Calculated properties

crystal	functional	Hirshfeld charge on the Ta in the first reactant [e]	N-H distance (reacting bond in the second reactant) [Å]	N-H Mayer bond order (reacting bond in the second reactant)	Hirshfeld charge on the N in the second reactant [e]
gas-phase oxidative addition TaHCp2 + NH3 → TaH2(NH2)Cp2	ωB97X-D3(BJ)	0.24	1.01	1.00	-0.33